When a missing F atom (VF) in CaF₂ [Fm-3m] (charge +1, atom: F with 4 Ca at 2.30 to 2.50 Å, 2.5 Å from the defect) is calculated with PBEsol ΔSCF on r2SCAN geometries (remark: such values missed their lab check, which had only other elements), the core-level F 1s binding-energy shift (relative to the perfect crystal) is 0.63 eV.
We ran HSE06 ΔSCF on r2SCAN+rVV10 geometries on an F atom (no bond to the surface; accepting 3 H bonds from N) of reacted hexafluorobutadiene (split into C4HF5 (with H from the slab, on N) and F (with no bond to the surface)) on AlN(0001) with three NH₂ and one NH₃ per four outermost Al atoms, one on each (surface concentration Γ = 1.00 nm⁻²) (remark: not checked against measurements; the slab has an unscreened polarization field; other products may be lower) and found that its core-level F 1s binding-energy shift (relative to F bonded to C in gaseous C4F6, 1.35 Å from its heavy neighbour) is -7.61 eV.
We ran r2SCAN ΔSCF on r2SCAN+rVV10 geometries on an F atom (bonded to C of the surface) of reacted F2 (split into CH3F (with CH3 from the slab, with no bond to the surface) and F (on Si)) on CH₃-capped (101) facet of SiO₂ in the α-cristobalite phase with 4.9 Si–CH₃ bonds per nm² (surface concentration Γ = 0.61 nm⁻²) (remark: not checked against measurements; other products may be lower) and found that its core-level F 1s binding-energy shift (relative to F bonded to F in gaseous F2) is -5.30 eV, its initial-state part of the F 1s shift (relative to F bonded to F in gaseous F2) is -3.87 eV and its final-state (screening) part of the F 1s shift (relative to F bonded to F in gaseous F2) is -1.43 eV.
We ran r2SCAN ΔSCF on a Ge–F defect pair (Ge_Si–Fᵢ) in diamond cubic Si (charge +1, atom: F with 2 Si at 1.75 Å, part of the defect) (remark: such values missed their lab check, which had only other elements; one k-point can split like atoms by about 0.3 eV) and found that its core-level F 1s binding-energy shift (relative to interstitial F at charge +1) is 0.01 eV, its initial-state part of the F 1s shift (relative to interstitial F at charge +1) is 0.01 eV and its final-state (screening) part of the F 1s shift (relative to interstitial F at charge +1) is 0.00 eV.
When an F atom (bonded to Si, and to Zn of the surface) of intact adsorbed SiF4 on clean amorphous InGaZnO₄ surface (surface concentration Γ = 0.86 nm⁻²) is calculated with HSE06 ΔSCF on r2SCAN+rVV10 geometries (remark: not checked against measurements; one small patch, and a learned potential made the glass), the core-level F 1s binding-energy shift (relative to F bonded to Si in gaseous SiF4) is -2.99 eV.
When an F atom (in F5Mo; bonded to Mo, and to Ni of the surface) of reacted MoF6 (split into F4Mo (on Ni and Si) and 2 × F (on Si)) on bare NiSi(010), in the setting Pnma, whose b is the shortest axis (coverage 0.89 per nm²) is calculated with PBEsol ΔSCF on r2SCAN+rVV10 geometries (remark: not checked against measurements; the thin slab distorts; the surface is metastable, as it has a lower form; other products may be lower), the core-level F 1s binding-energy shift (relative to F bonded to Mo in gaseous MoF6, after adding the adsorbate-free surface's work function) is -4.25 eV.
We ran PBEsol ΔSCF on r2SCAN+rVV10 geometries on an F atom (bonded to C; F-C 1.36 Å; one of 4 alike) of intact adsorbed hexafluorobutadiene on hydroxylated monoclinic HfO2(-111), with 2.3 terminal OH and 2.3 bridging OH per nm² (coverage 0.76 per nm²) (remark: not checked against measurements; a bond of the surface opens) and found that its core-level F 1s binding-energy shift (relative to F bonded to C in gaseous C4F6, 1.35 Å from its heavy neighbour) is -2.06 eV.
When an F atom (bonded to C; one of 5 alike) of intact adsorbed hexafluoroacetylacetone (enol) on clean m-ZrO₂(-111) (surface concentration Γ = 0.75 nm⁻²) is calculated with HSE06 ΔSCF on r2SCAN+rVV10 geometries (remark: not checked against measurements; at best metastable, as a reacted form is lower), the core-level F 1s binding-energy shift (relative to F bonded to C in gaseous Hhfac, 1.34 Å from its heavy neighbour) is -1.40 eV.
We ran RPBE ΔSCF on r2SCAN+rVV10 geometries on an F atom (bonded to Si; one of 2 alike) of intact adsorbed SiF2 on clean NiAl(110) surface (surface concentration Γ = 1.08 nm⁻²) (remark: not checked against measurements) and found that its core-level F 1s binding-energy shift (relative to F bonded to Si in gaseous SiF2, after adding the adsorbate-free surface's work function) is -2.99 eV.
When an F atom (bonded to C, and to Al of the surface) of intact adsorbed CF3COOH on bare α-Al2O3(0001) (coverage 0.73 per nm²) is calculated with HSE06 ΔSCF on r2SCAN+rVV10 geometries (remark: not checked against measurements; at best metastable, as a reacted form is lower; a bond of the surface opens), the core-level F 1s binding-energy shift (relative to F bonded to C in gaseous CF3COOH) is -1.35 eV.
We ran RPBE ΔSCF on r2SCAN+rVV10 geometries on an F atom (in CF; bonded to C) of reacted CF3 (split into CF (on Ru) and 2 × F (on Al and Ru)) on clean RuAl(110) surface (surface concentration Γ = 1.00 nm⁻²) (remark: not checked against measurements; other products may be lower) and found that its core-level F 1s binding-energy shift (relative to F bonded to H in gaseous HF, after adding the adsorbate-free surface's work function) is -1.99 eV.
We ran r2SCAN ΔSCF on r2SCAN+rVV10 geometries on an F atom (in F4H2MoN; bonded to Mo; accepting an H bond from N; one of 3 alike) of the adsorbed product of the step N-MoF5* + NH3 → N-MoF4(NH2)* + HF (earlier: MoF6 binds at N-H and loses F as HF) on (0001) face of beta-Si₃N₄ bearing 6.0 NH₂ and 6.0 NH species per square nanometre (surface concentration Γ = 0.67 nm⁻²) (remark: not checked against measurements; the product may have lower forms) and found that its core-level F 1s binding-energy shift (relative to F bonded to Mo in gaseous MoF6) is -5.41 eV, its initial-state part of the F 1s shift (relative to F bonded to Mo in gaseous MoF6) is -4.26 eV and its final-state (screening) part of the F 1s shift (relative to F bonded to Mo in gaseous MoF6) is -1.15 eV.